1. FeB-type NiY, +1.6% equibiaxial strain in (001): MACE-MPA-0 (machine-learned potential) energy relative to the unstrained structure 3.091 meV per atom, mean in-plane normal stress in the tension-positive convention 1.491 GPa
2. ordered Ge₀.₃₇₅Si₀.₆₂₅ (Cm, No. 8), +3% equibiaxial strain in (100): r2SCAN meta-GGA energy relative to the unstrained structure 21.03 meV per atom, mean in-plane normal stress in the tension-positive convention 5.024 GPa
3. BaSrTi2O6 (Fm-3m), +0.8% uniaxial strain along [001]: DFT (PBE) energy relative to the unstrained structure 0.569 meV per atom, uniaxial stress (tension positive) 1.862 GPa
4. ordered Ge₀.₇₅Si₀.₂₅ (Cm, No. 8), +4.5% shear, axes [001] and [010]: GFN1-xTB (tight binding) energy relative to the unstrained structure 6.627 meV per atom, shear stress τ 1.967 GPa
5. Mg4ZrTiO8 (C2/m), +4.5% uniaxial strain along [001]: DFT (PBEsol) energy relative to the unstrained structure 16.35 meV per atom, uniaxial stress (tension positive) 10.30 GPa
6. CdHg4S5 (I-4m2), +3% uniaxial strain along [110]: PET-OMat-S (machine-learned potential) energy relative to the unstrained structure 2.141 meV per atom, uniaxial stress (tension positive) 0.846 GPa
7. wurtzite AlAs, -1.5% equibiaxial strain in (0001): rev-vdW-DF2 energy relative to the unstrained structure 5.338 meV per atom, mean in-plane normal stress in the tension-positive convention -2.487 GPa
8. calcium magnesium arsenide (CaMg₂As₂) (P-3m1, No. 164), +1.6% equibiaxial strain in (0001): PET-OMat-S+D3(BJ) (machine-learned potential) energy relative to the unstrained structure 4.421 meV per atom, mean in-plane normal stress in the tension-positive convention 1.904 GPa
9. Pt5Rh3 (I4/mmm), +1% biaxial strain in the (001) plane: PET-OMat-S (machine-learned potential) energy relative to the unstrained structure 2.295 meV per atom, mean in-plane normal stress in the tension-positive convention 2.362 GPa
10. AsBrMg₂ (R-3m, No. 166), +0.5% equibiaxial strain in (10-10): PET-OMAD-S (machine-learned potential) energy relative to the unstrained structure 0.166 meV per atom, mean in-plane normal stress in the tension-positive convention 0.268 GPa
11. Pb2MgSe2Te (P-3m1), +1.6% uniaxial strain along [0001]: DFT (PBEsol) energy relative to the unstrained structure 1.142 meV per atom, uniaxial stress (tension positive) 0.858 GPa
12. InGaTe2 (I222), +2% biaxial strain in the (010) plane, other dimensions held: DFT (PBE) energy relative to the unstrained structure 3.684 meV per atom, mean in-plane normal stress in the tension-positive convention 0.961 GPa
13. cobalt nickel silicide (Co₃Ni₂Si₁₀) (C2/m, No. 12), +1.5% shear, axes [010] and [001]: PET-OMat-S (machine-learned potential) energy relative to the unstrained structure 0.441 meV per atom, shear stress τ 0.741 GPa
14. lead bismuth tantalum oxide (Pb₂BiTaO₆) (Amm2, No. 38), +0.5% equibiaxial strain in (001): MACE-MPA-0 (machine-learned potential) energy relative to the unstrained structure 0.296 meV per atom, mean in-plane normal stress in the tension-positive convention 0.532 GPa
15. Ga6P5As (P3m1), +4.5% shear strain between [0001] and [1-100]: PET-MAD-S 1.6 (machine-learned potential) energy relative to the unstrained structure 5.378 meV per atom, shear stress τ 1.841 GPa
16. Co-Au-Cu compound CoAu₂Cu₃ (P2/m, No. 10), +1% biaxial strain in (001), no Poisson relaxation: PET-OMat-S (machine-learned potential) energy relative to the unstrained structure 2.788 meV per atom, mean in-plane normal stress in the tension-positive convention 3.127 GPa
17. rhombohedral BaO₃Ti (R3m, No. 160), +2% biaxial strain in (0001), no Poisson relaxation: revPBE energy relative to the unstrained structure 7.480 meV per atom, mean in-plane normal stress in the tension-positive convention 4.293 GPa
18. ordered Ta₁.₅Nb₁.₅Br₈ (Cm, No. 8), +0.5% equibiaxial strain in (001): SevenNet-l3i5+D3(BJ) (machine-learned potential) energy relative to the unstrained structure 0.490 meV per atom, mean in-plane normal stress in the tension-positive convention 0.606 GPa
19. zeta-FeZn₁₃, -2% equibiaxial strain in (001): DFT (PBE) (remark: doubtful) energy relative to the unstrained structure 6.313 meV per atom
20. ordered Hf₀.₂Zr₀.₈O₂ (I4/m, No. 87), +0.5% equibiaxial strain in (100): DFT (PBE) energy relative to the unstrained structure 0.775 meV per atom, mean in-plane normal stress in the tension-positive convention 2.303 GPa
21. Ca₄OP₂ (I4/mmm, No. 139), +1.5% equibiaxial strain in (110): PET-OMAD-S (machine-learned potential) energy relative to the unstrained structure 3.883 meV per atom, mean in-plane normal stress in the tension-positive convention 1.907 GPa
22. CSnTeZn (I2₁2₁2₁, No. 24), -1% equibiaxial strain in (001): DFT (PBE) energy relative to the unstrained structure 1.759 meV per atom, mean in-plane normal stress in the tension-positive convention -1.264 GPa
23. MoSSe (C2/m, No. 12), +1% equibiaxial strain in (100): SevenNet-0+D3(BJ) (machine-learned potential) energy relative to the unstrained structure 2.604 meV per atom, mean in-plane normal stress in the tension-positive convention 2.179 GPa
24. ordered AlP₀.₈As₀.₂ (I-4, No. 82), uniaxial strain ∥ [001]: +2.4%, transverse dimensions constant: PBE+D3(BJ) energy relative to the unstrained structure 4.615 meV per atom, uniaxial stress (tension positive) 2.984 GPa